DFT results

| Crystal | Space group | Functional | Result |
|---|---|---|---|
| Sr3CaHf4O12 | Pm | r²SCAN shifted to the HSE06 gap | refractive index at 589 nm (along b) 1.98; refractive index at 589 nm (at 23° from c) 1.98; refractive index at 589 nm (at 23° from a) 1.99 |
| Ag2 Cd1 Ge1 S4 | I-42m | GW (G₀W₀@r²SCAN) | quasiparticle weight at valence top 0.75; quasiparticle weight at conduction bottom 0.79 |